{"compound": "MoTaC2", "space_group": "P63/mmc", "method": "PBEsol", "ρ [g/cm^3]": 11.90, "energy relative to competing phases [meV atom⁻¹]": 109, "electronic density of states at the Fermi level N(EF) [per eV per atom]": 0.47}